{"compound": "AsPd5Tl", "space_group": "P4/mmm, No. 123", "method": "r2SCAN", "modulus of rigidity (G) [GPa]": 53, "Young's modulus [GPa]": 142}
{"compound": "orthorhombic ClNaO4", "space_group": "Cmcm, No. 63", "method": "r2SCAN", "modulus of rigidity (G) [GPa]": 13, "Young's modulus [GPa]": 33}
{"compound": "O2Rh", "space_group": "P4_2/mnm, No. 136", "method": "r2SCAN", "modulus of rigidity (G) [GPa]": 88, "Young's modulus [GPa]": 236}
{"compound": "PdSe", "space_group": "P4_2/m, No. 84", "method": "r²SCAN+rVV10", "modulus of rigidity (G) [GPa]": 24, "Young's modulus [GPa]": 67}
{"compound": "Cu5V2O10", "space_group": "P-1", "method": "r²SCAN+U", "modulus of rigidity (G) [GPa]": 41, "Young's modulus [GPa]": 107}
{"compound": "glaserite-type K3Na(SeO4)2", "space_group": "P-3m1", "method": "r2SCAN", "modulus of rigidity (G) [GPa]": 21, "Young's modulus [GPa]": 52}
{"compound": "F8K2Ni3", "space_group": "P2_1/c, No. 14", "method": "r²SCAN+U", "modulus of rigidity (G) [GPa]": 21, "Young's modulus [GPa]": 56}
{"compound": "N6Ti5Zn", "space_group": "C2/m, No. 12", "method": "r2SCAN", "modulus of rigidity (G) [GPa]": 178, "Young's modulus [GPa]": 441}
{"compound": "Ca2Ni6P5", "space_group": "I4/mmm, No. 139", "method": "r2SCAN", "modulus of rigidity (G) [GPa]": 78, "Young's modulus [GPa]": 197}
{"compound": "AlSbTeZn", "space_group": "Pmn2_1, No. 31", "method": "r²SCAN+rVV10", "modulus of rigidity (G) [GPa]": 28, "Young's modulus [GPa]": 72}
{"compound": "Hf2N2S", "space_group": "P-3m1, No. 164", "method": "r2SCAN", "modulus of rigidity (G) [GPa]": 88, "Young's modulus [GPa]": 227}
{"compound": "M-LiO8Ta3", "method": "r2SCAN", "modulus of rigidity (G) [GPa]": 69, "Young's modulus [GPa]": 174}